First-principles data

We ran TASK on r2SCAN+rVV10 geometries on a short-circuited RuAl(110)/Hf0.5Zr0.5O2(001)/RuAl(110) capacitor with a ferroelectric Pca2_1 film (8 cation planes thick, ordered alloy, CsCl-type RuAl strained to fit the film, abrupt single-domain model, polarization counted from cubic fluorite, with 1/2 O removed and 1/2 N added for each outermost cation at its top interface, polarized away from the top interface) (remark: not checked against measurements) and found that its top-contact Schottky barrier for electrons minus that of the stoichiometric contact is -0.01 eV.

We ran DD-r2SCAN on the Li–N complex (Li_i–N_O) in α-quartz SiO2 (No. 154) (net magnetization 1 μB (q = -1), 0 μB (q = -2), metastable geometry for q = -1) (remark: one charge is never the lowest (negative U); the pair isn't bound at some charges) and found that its (-1/-2) double acceptor level above the valence band is 8.78 eV and its (-1/-2) double acceptor level below the conduction band is 1.80 eV.

We ran rev-vdW-DF2 on ScBr adsorbed on the (010) surface of ScSi with mixed Sc/Si termination (lattice parameters c < a < b) and found that its Bader charge on the adsorbate (net) is -0.10 e, its ΔΦ upon adsorption (1 adsorbate per 1.16 nm²) is 0.44 eV and its highest-frequency harmonic mode of the adsorbate is 232 cm^-1.

When N on O's site next to interstitial Cu in α-Al2O3 (R-3c) (charge +1, spin 1/2, about C1 symmetry, nucleus: O with 4 Al at 1.89 to 2.12 Å and 1 Cu at 2.04 Å, 2.04 Å from the atom with the most spin) is calculated with DFT-HSE06, the ¹⁷O A_iso is -15.3 MHz, the anisotropic ¹⁷O hyperfine coupling constant b (A∥ = a + 2b) is -6.92 MHz, the ¹⁷O NQCC is 2.27 MHz, the η_Q is 0.38, the Voronoi spin population of the atom is 0.032 electrons and the net s-electron spin within the atom's projector augmented-wave sphere is 0.002 electrons.

We ran DFT-HSE06 on the nitrogen-vacancy–fluorine complex near the interface of Al2O3-capped Al0.25Ga0.75N(0001) (4.0 Å from the Al2O3/Ga-face Al0.25Ga0.75N(0001) interface (interface 1), on the Al0.25Ga0.75N side) (remark: one site in one model; not checked against measurements) and found that its F binding energy (positive if bound) relative to interstitial F 5.1 Å into Al0.25Ga0.75N, Fermi level at the Al0.25Ga0.75N VBM is 7.50 eV, its F binding energy, interstitial reference 5.1 Å into the Al0.25Ga0.75N (positive = bound), E_F at the Al0.25Ga0.75N midgap is 5.00 eV and its binding energy of F (positive for bound) referenced to the F interstitial 5.1 Å deep in Al0.25Ga0.75N, E_F at the conduction-band minimum of Al0.25Ga0.75N is 3.18 eV.

We ran DFT-r2SCAN on a freestanding 0.71-nm-thick (001)-oriented thin film of TiSi2 (No. 63) (4-layer slab at 300 K, current in the [100] direction, from site projections within atomic spheres) and found that its fraction of the ballistic conductance carried by layer 1 from the top (Ti/Si) is 27.7 % and its fraction of the ballistic conductance carried by layer 2 from the top (Ti/Si) is 22.3 %.

We ran optB88-vdW//rev-vdW-DF2 on the reaction 31/5 Ti5Si3(s) + Si3H8(g) → 27/5 Ti5Si4(s) + 4 TiH2(s) (remark: not checked against measurements) and found that its electronic reaction energy ΔE_r is -7.31 eV, its ΔG_rxn (200 °C, each gas at 1 bar) is -5.55 eV, its ΔG_rxn (300 °C, each gas at 1 bar) is -5.21 eV and its ΔG_rxn (400 °C, each gas at 1 bar) is -4.86 eV.

When N on Sb's site in GaAlSb2 (P-4m2) (an ordered alloy) is calculated with DFT-HSE06 (remark: spin-orbit coupling matters here, and is left out; a charge may not be stable), the (0/-2) transition level above the valence band is 1.06 eV and the (0/-2) transition level below the conduction band is 0.04 eV.

When the band of the bend of GeH bonded to three Ge (2 modes per cell) at the reacting site after the step PH3(g) → PH2* + H* (at the two atoms of one dimer (bare Ge and bare Ge)) on clean Ge(001)-(2×1) surface (A_cell = 2.6 nm²) is calculated with rev-vdW-DF2 (remark: the product may have lower forms), the intensity-weighted mean harmonic frequency is 523 cm^-1.

We ran B2GP-PLYP-D3(BJ)//ωB97X-D3(BJ) on gaseous AuBr3 (name: gold tribromide) (remark: this method's mean absolute error is over its lab check's limit) and found that its EA (adiabatic) is 4.31 eV.

We ran r2SCAN on r2SCAN+rVV10 geometries on a Ta atom (bonded to 5 Cl, and to N and 2 Ta of the surface) of intact adsorbed TaCl5 on bare cubic TaN(100), distorted (coverage 0.65 per nm²) (remark: the thin slab distorts; the surface is metastable, as it has a lower form) and found that its ground-state partial charge on Ta from Bader analysis is 1.84 e, its net Bader charge of the core-ionized tantalum atom, core-hole charge included is 1.36 e and its number of electrons gained by the adsorbate on core-hole formation from Bader analysis, which overestimates the charge transfer is 1.28.

We ran PBEsol on r2SCAN geometries on Y diffusion via vacancies in Au (No. 225) (occupying the Au lattice site, associated with a missing Au atom) (remark: not checked against measurements) and found that its activation energy for migration in three dimensions is 0.60 eV, its maximum saddle-point energy of the dopant-moving jumps, with the lowest dopant–vacancy pair as zero is 0.60 eV and its impurity–vacancy binding energy (positive if attractive) is 0.02 eV.

We ran DFT-HSE06 on Sc on Al's site next to interstitial N in wurtzite AlN (P63mc) (charge 0, spin 1/2, about Cs symmetry, nucleus: Al with 4 N at 1.87 to 1.90 Å, 4.57 Å from the atom with the most spin, mean of 2 alike) (remark: rough, as it's sensitive to the k-mesh; the isotropic part lacks core polarization) and found that its smallest-magnitude principal value of the ²⁷Al hyperfine tensor is 3.98 MHz, its aluminum-27 A-tensor principal value ranked second by magnitude is 4.20 MHz and its ²⁷Al principal hyperfine constant A_ii (largest in magnitude) is 5.14 MHz.

When Si3H8* scission to SiH3SiHSiH3* + H* on Si-terminated IrSi (011) (axis convention b < a < c) precovered by 5.1 F nm⁻² (lateral cell area: 1.57 nm²) is calculated with optB88-vdW//rev-vdW-DF2 (remark: the same calculation in rev-vdW-DF2 missed its lab check on clean surfaces' barriers; the saddle is mainly another motion than the bond's breaking; the clean surface's value is doubtful), the E_TS(covered) − E_TS(clean), both relative to the gas phase is -0.30 eV.

We ran PBEsol on HSE06 geometries on Ga on Zr's site next to Nb on Zr's site in monoclinic ZrO2 (P21/c) (charge -1, spin 1/2, about C1 symmetry, nucleus: O with 1 Nb at 2.13 Å and 3 Zr at 2.16 to 2.28 Å, 2.13 Å from the atom with the most spin) and found that its ¹⁷O A_iso is 1.22 MHz, its anisotropic ¹⁷O hyperfine coupling constant b (A∥ = a + 2b) is -2.42 MHz, its ¹⁷O NQCC is 1.08 MHz and its Voronoi spin population of the atom is 0.025 electrons.

We ran RPBE on rescaled rev-vdW-DF2 geometries on a single Ni-for-Mo substitution 1.7 Å deep in the Si-terminated (10-11) slab of hexagonal MoSi2 (remark: the same calculation in rev-vdW-DF2 missed its lab check on pure metals) and found that its energy change on replacing one Mo with Ni (solid Mo and ferromagnetic solid Ni reservoirs) is 0.95 eV and its E_seg (vs. equivalent site 4.6 Å deep, negative when this site is preferred) is -0.64 eV.

When the band of the C-C stretch of CH3 bonded to C (the 2nd highest in wavenumber of 3 such; 2 modes per cell) at the reacting site after the step Cu(acac)2 → Cu(acac)* + acac* on bare Ru(0001) (1.0 nm² cell) is calculated with r2SCAN+rVV10 (remark: the product may have lower forms), the mean bond distance of the stretching bonds is 1.506 Å, the longitudinal Cartesian force constant between the bonded atoms is 17.7 eV/Å² and the relative weight of the specified vibration in the band is 56 %.

We ran DFT-r2SCAN on interstitial hydrogen near the interfaces of SiO2 with the two polar faces of GaN (interface 1: Ga-polar GaN (0001) vs. amorphous SiO2, site 1.8 Å inside the SiO2, bonded to 1 O when charged +1, to 1 Si when charged -1, Fermi level at the GaN valence-band top, with respect to H2 molecules) (remark: one site in one model; includes a wider rearrangement of the stack; the H stays a proton, with its electrons on the stack's own atoms; not checked against measurements) and found that its formation energy (q = 0) is 1.52 eV.

When the ligand transfer F* + SiCl3(CH3) → Cl* + SiFCl2(CH3), which hands Cl to a top Sn atom (originally bonded to 6 F) on (001)-oriented SnF4 surface (A = 1.65 nm² per surface cell) is calculated with RPBE//r2SCAN+rVV10 (remark: not checked against measurements), the reactant adsorption energy before reaction (negative means binding) is 0.45 eV, the reaction energy from the separated reactants to the separated products is -0.66 eV, the E(adsorbed products) − E(separated reactants) is -0.42 eV and the E_des(product) is -0.23 eV.

We ran r2SCAN+rVV10 on a free-standing (001) slab of tetragonal (P42/nmc) HfO2 with 6 cation layers (hkl in the 3.6 × 3.6 × 5.2 Å cell setting, 2 HCl/25 Å² adsorbed on each face) (remark: not checked against measurements; the bare film is only metastable; sensitive to the arrangement of H) and found that its change in ionization potential relative to the bare film (from the bulk VBM, averaged over both surfaces) is 0.88 eV.

When an O atom (neighbours Zn at 1.93 Å (which has 4 O), Zn at 1.97 Å (4 O), In at 2.08 Å (5 O)) in non-crystalline In-Zn oxide of metal composition In:Zn = 1:5 (defect-free, melt-quenched sample 1, broadened by 1 eV, energy scale aligned to the experimental peak of ZnO) is calculated with r2SCAN with half a core hole (remark: such values missed their lab check; a learned potential made the glass), the oxygen K-edge photoabsorption onset (defined by σ reaching 0.25 Mb) is 530.97 eV, the absorption-weighted mean photon energy ⟨E⟩ at the O K edge from 528 to 548 eV is 538.46 eV, the O K-edge XAS peak position (1st of 2 peaks) is 534.9 eV and the position of the 2nd of 2 oxygen K-edge absorption peaks is 546.9 eV.

When interstitial H near the interface of Al2O3 on cation-terminated In0.5Ga0.5As(001) (0.4 Å into the amorphous Al2O3 from interface 1, the upper cation-terminated (001) face of In0.5Ga0.5As against Al2O3, bonded to 1 O at charge +1, bonded to 1 In at charge -1, Fermi level at the VBM of In0.5Ga0.5As, against H2 molecules) is calculated with DFT-r2SCAN (remark: one site in one model; the H stays a proton, with its electrons on the stack's own atoms; a charge may be bound only by the small cell; not checked against measurements), the formation energy (q = 0) is 0.72 eV.

When the recoil ejection of Zn from the surface of hydroxylated wurtzite ZnO(0001), with 5.6 bridging OH per nm² (kick along the outward normal to the Zn atom, which has 4 Zn-O bonds to the surface and lies 2.37 Å below the highest atom, 1.08 nm² cell at 0 K, one trajectory after a recoil of 12.24 eV, the departing fragment being the kicked atoms with any ligands that hung on them, less any that have broken away) is calculated with r2SCAN molecular dynamics, the perpendicular kinetic energy of the ejecting fragment, t = 91.23 fs is 2.48 eV, the perpendicular kinetic energy of the ejecting fragment, t = 109.23 fs is 2.69 eV and the perpendicular kinetic energy of the ejecting fragment, t = 127.23 fs is 2.04 eV.

When the aqueous cleavage of the Si-N bond of SiF3-NHCH3 (a cluster model of SiCN) by HF with H3O⁺ (3 further explicit waters, etchant at 1 mol/L, its parts already together, associative path) is calculated with LC-ωPBE-D3(BJ)/SMD//B3LYP-D4 (remark: this method missed its lab check), the ΔG of the reactant complex vs. separated reactants (25 °C) is 38.9 kJ/mol, the ΔG of the first intermediate (adduct) vs. separated reactants at 25 °C is -30.6 kJ/mol, the second-intermediate free energy referenced to the free reactants (adduct, 25 °C) is -73.1 kJ/mol, the Gibbs energy of the third activated complex (breaking of the Si-N bond and transfer of H) minus that of the separated reactants at 25 °C is 6.2 kJ/mol and the free energy of the product complex with respect to the isolated reactants at 25 °C is -109.8 kJ/mol.